formula & system & theory & remark & W 4f ΔBE due to the defect (initial state, single atom, r = 1.9 Å from the defect centre) [eV] & Al 2p ΔBE due to the defect (initial state, single atom, r = 2.0 Å from the defect centre) [eV] & W 4f ΔBE due to the defect (initial state, single atom, r = 2.1 Å from the defect centre) [eV] & W 4f ΔBE due to the defect (initial state, single atom, r = 2.4 Å from the defect centre) [eV] & O 1s ΔBE due to the defect (initial state, single atom, r = 2.5 Å from the defect centre) [eV] & O 1s ΔBE due to the defect (initial state, single atom, r = 2.6 Å from the defect centre) [eV] \\
\hline
sandwich of non-crystalline Al$_{2}$O$_{3}$ between tungsten (110) slabs enriched in oxygen by 6.2 atoms per nm² & O vacancy (1.4 Å outside the electrode's outer plane; nearest its centre are W at 1.9 Å, Al at 2.0 Å and W at 2.1 Å) in a stack & PBEsol on r2SCAN geometries & atoms' shifts narrowly missed their lab check; one small model of the interface; the stack has a lower, rebuilt form & -0.25 & -0.07 & -0.37 & -0.25 & -0.03 & 0.04 \\